Calculated properties

At the r2SCAN meta-GGA level, Co3CuN (space group Pm-3m) shows a m(Co) of 1.57 Bohr magnetons and a m(N) of 0.14 Bohr magnetons.